crystal	space group	system	method	substitution energy E_sub [eV]
molybdenum phosphide	P3m1	Bi replacing Mo, 1 in 18	GGA-PBEsol	5.93